When one Ne atom in Si28B24N54C8H10 model of amorphous SiBCN with 8 at.% hydrogen is calculated with r²SCAN on r²SCAN+rVV10 geometries (remark: not checked against measurements; the glass is a bond-switching model), the dissolution energy at the most favourable site (referenced to the free gas, negative for binding, 5-cell median) is -0.06 eV.
When one N2 molecule in amorphous Si4O5N2 is calculated with r²SCAN+rVV10 (remark: not checked against measurements; a learned potential made the glass), the dissolution energy at the most favourable site (referenced to the free gas, negative for binding, 5-cell median) is -0.11 eV and the energy of solution from the free gas into the most stable site, zero-point energy included (negative if bound, median of 5 simulation cells) is -0.06 eV.
When one Ne atom in non-crystalline SiCN hydrogenated to 39 at.% H (cell formula Si36N22C28H54) is calculated with rev-vdW-DF2 on r²SCAN+rVV10 geometries (remark: not checked against measurements; the glass is a bond-switching model), the dissolution energy at the most favourable site (referenced to the free gas, negative for binding, 5-cell median) is -0.09 eV.
We ran rev-vdW-DF2 on r²SCAN+rVV10 geometries on one Kr atom in standard-density a-SiO2 network prepared by the bond-switch technique (remark: not checked against measurements; the glass is a bond-switching model) and found that its dissolution energy at the most favourable site (referenced to the free gas, negative for binding, 5-cell median) is -0.25 eV.
When one NH3 molecule in amorphous SiO2 with one OH group to six Si (modelled as Si36O75H6) is calculated with PBE0-D3(BJ) on r²SCAN+rVV10 geometries (remark: not checked against measurements; the glass is a bond-switching model), the dissolution energy at the most favourable site (referenced to the free gas, negative for binding, 5-cell median) is -0.83 eV.
When one Cl2 molecule in a-BN (sp²) is calculated with rev-vdW-DF2 on r²SCAN+rVV10 geometries (remark: not checked against measurements; the glass is a bond-switching model; for the intact gas, which may also react with the glass), the dissolution energy at the most favourable site (referenced to the free gas, negative for binding, 5-cell median) is -0.63 eV.
When one CH4 molecule in organosilicate glass (SiCOH) with one methyl group to each Si (modelled as Si22C22O33H66) is calculated with r²SCAN+rVV10 (remark: not checked against measurements; the glass is a bond-switching model), the dissolution energy at the most favourable site (referenced to the free gas, negative for binding, 5-cell median) is -0.24 eV and the energy of solution from the free gas into the most stable site, zero-point energy included (negative if bound, median of 5 simulation cells) is -0.20 eV.
We ran r²SCAN+rVV10 on one NH3 molecule in borophosphosilicate glass (Si28B6P4O75, B:P:Si = 3:2:14) (remark: not checked against measurements; the glass is a bond-switching model; in some cells a structure isn't fully relaxed) and found that its dissolution energy at the most favourable site (referenced to the free gas, negative for binding, 5-cell median) is -0.99 eV and its energy of solution from the free gas into the most stable site, zero-point energy included (negative if bound, median of 5 simulation cells) is -0.81 eV.